compound  case  theory  remark  site-to-site jump distance across the barrier [Å]  max. net displacement of a matrix atom in the diffusion jump [Å]  diffusion barrier of that individual hop from its less stable site, with coarser settings [eV]  E_TS − E(deeper site) for that single hop at coarser settings [eV]
amorphous SiO2  one N2 molecule, at one cell's bottleneck, in a ring of 9 Si and 9 O atoms, centred 2.23 Å from the nearest atom of the undisturbed glass, closest contact N to O 2.60 Å  r2SCAN+rVV10  a learned potential made the glass  6.2  0.3  0.91  1.19
Si36F8O68 model of FSG (SiOF) containing 7 atom % F  one N2 molecule, at one cell's bottleneck, in a ring of 11 Si and 11 O atoms, centred 2.09 Å from the nearest atom of the undisturbed glass, closest contact N to O 2.66 Å  r2SCAN+rVV10  the glass is a bond-switching model  8.8  0.3  0.70  0.83